rev-vdW-DF2 gives SiClI3 adsorbed on the silicon-terminated (021) face of the C49 polymorph of TiSi2 (a axis shortest, b axis longest) (remark: some starts fell apart, so it may be short-lived) a chlorine–silicon bond length in the adsorbate of 2.06 Å and a silicon–iodine bond length in the adsorbate of 2.46 Å.